Computed values

Calculations on RbSr2GdSn12O16 [P3] with r2SCAN (remark: the magnetic order is undecided) yield a magnetic moment of 0.2 μB/atom.
Calculations on Zr4Al2C5 [P-3m1] with r2SCAN yield a formation energy of -0.7 eV/atom.